Computed values

| crystal | space group | case | theory | remark | result |
|---|---|---|---|---|---|
| the transition state of the gas-phase ligand exchange NiH(tmeda)Cl + BH3 → NiH2(tmeda) + BH2Cl | - | triplet path, step 1 of 2; tmeda: tetramethylethylenediamine | ωB97X-D3(BJ) | - | B–Cl separation for the bond created by the reaction 4.08 Å; Mayer bond order (MBO) of the B–Cl bond created during the reaction 0.03 |
| Rh(Me-amd)(CO)2 adsorbed on Rh(111) precovered with 1.9 Me-amd per nm² | - | 1.57 nm² cell, Me-amd: N,N'-dimethylacetamidinate | r2SCAN+rVV10//rev-vdW-DF2 | the same calculation in rev-vdW-DF2 missed its lab check on clean surfaces; a ligand is bound by another atom than usual; the slab's lower magnetic state isn't used; it binds differently on the clean surface | ΔΔE_ads vs. clean surface (positive = weaker binding) 0.22 eV |
| Ni | Fm-3m | free-standing 1.1 nm thick (110) film, 9 atomic layers, 300 K, current along [001] | r2SCAN on rescaled PBEsol geometries | not checked against measurements | ballistic conductance per unit width 18.2 G₀/nm; specific ballistic conductance Gb/A 1.27 ×10¹⁵ S/m²; ballistic G/A as a fraction of the bulk value 0.758; (σ/τ)/(σ/τ)_bulk at equal constant τ 0.714; majority-spin fraction of the ballistic conductance 37 % |
| ordered Ga0.75Al0.25P | #215 | Mg at the Al position, ordered structure, atoms exchanged with the bulk elements | r2SCAN with HSE06 band edges | not checked against measurements | defect formation enthalpy with the Fermi energy at midgap 0.61 eV; ground-state defect charge for EF − EV = Eg/2 -1 e |